TiW<sub>3</sub> in Fm-3m, neutral Ti vacancy defect (VTi), 32-atom simulation cell, W-rich chemical potentials by DFT (PBEsol) -> defect formation enthalpy ΔH<sub>f</sub> 3.57 eV
RhPd<sub>3</sub> in I4/mmm, (100) surface plane, 7.7 Å thin film by HSE12s (remark: doubtful) -> electron work function 4.97 eV
RhPtGe2 in Pmn21 by PET-OMat-S (machine-learned potential) -> lowest q = 0 optical phonon frequency ν<sub>opt</sub> (minus sign if imaginary) 68.22 cm^-1
LuFe4Ge2 in P42/mnm, (100) surface, 7.0 Å film by CHGNet 0.3.0 (machine-learned potential) -> surface energy σ 1.15 J/m2
Zn<sub>3</sub>Ta<sub>2</sub>O<sub>8</sub> in C2/c, substitutional K on the Ta site (KTa), site fraction 1/4 by DFT (PBEsol) (remark: doubtful) -> cell spin magnetic moment 4 Bohr magnetons, largest local spin magnetic moment μ<sub>spin</sub> 0.998 Bohr magnetons
BaAgBiTe<sub>3</sub> in P2<sub>1</sub>/m by PET-OMat-S+D3(BJ) (machine-learned potential) -> arithmetic mean of the Voigt and Reuss shear moduli 16.33 GPa, modulus of elasticity (Hill average) 41.90 GPa, ν<sub>VRH</sub> 0.282, longitudinal wave velocity of the polycrystalline aggregate 2.788 km/s, isotropic aggregate V<sub>S</sub> 1.535 km/s, θ<sub>D</sub>^el 158.2 K
SrMgPtGa<sub>2</sub> in Imm2, (100) surface plane, 8.7 Å thin film by HSE03 -> electronic DOS in a window of about ±0.2 eV centered on the Fermi energy 0.570 states/eV per atom
Ge11Si5 in Cm, neutral Ge vacancy (site 8 of 11), 48-atom cell by r2SCAN+rVV10 (remark: doubtful) -> cell spin magnetic moment 0.217 Bohr magnetons, largest local spin magnetic moment μ<sub>spin</sub> 0.042 Bohr magnetons